DFT results

GGA-PBEsol run on MgCdZn2S4 (space group Pm) finished: B_0 = 67 GPa
EAM (force field) run on NiPd (space group P4/nmm) finished: B_0 = 159 GPa
PET-OMat-S (machine-learned potential) run on AgCuAl2 (space group R3m) finished: B_0 = 101 GPa
DFT-LDA run on NiSbTe4 (space group P2/m) finished: B_0 = 56 GPa